formula; symmetry; system; theory; remark; result
RhAl; Pm-3m; Ru migration by the vacancy mechanism, starting from Ru on Al's site and a vacancy of Al, whose lowest pair has Ru moved to Rh's site; DFT-r2SCAN; -; "QTAIM charge of Ru in the ground-state configuration -1.78 e; magnetic moment of Ru in the lowest-energy state 0 μB; ground-state relaxation volume -3.8 Å³; shortest Ru–Al interatomic distance in the most stable configuration 2.52 Å; shortest Ru–Rh interatomic distance in the most stable configuration 2.57 Å"
Ta5N6; P63/mcm; Ru on N's site; DFT-r2SCAN; -; "Ru Bader charge -0.65 e; magnetic moment on the Ru atom 0 μB; relaxation volume 7.4 Å³; minimum Ru-Ta distance 2.38 Å; minimum Ru-N distance 2.45 Å"
Al2O3 (amorphous) between the (0001) faces of two ruthenium electrodes; -; "Ru atom (bonded to 9 Ru at 2.54 to 2.78 Å and 2 Al at 2.61 to 3.08 Å; in the electrode's outer plane) in a stack"; DFT-r2SCAN; "one small model of the interface; the stack has a lower, rebuilt form"; Ru Bader charge (ground state) -0.30 e
bare Ru(0001); -; "surface Ru atom (bonded to 9 Ru, and to 2 C and Cr of the adsorbate; 0.2 Å above the adsorbate-free surface's top heavy atom; one of 3 alike) beside intact adsorbed Cr(CO)6, coverage 0.99 per nm²"; r2SCAN on r2SCAN+rVV10 geometries; at best metastable, as a reacted form is lower; "Ru Bader charge (ground state) 0.13 e; Bader charge on Ru in the core-hole state, including the charge of the hole -0.16 e"